We ran DFT-PBEsol on ScZrV2As2 (I4mm) and found that its bulk elastic modulus is 152 GPa.